Simulation summary

C18H15Cl2N3O2 in P-1 by r²SCAN+rVV10 → mean electron mass 9.80 m_e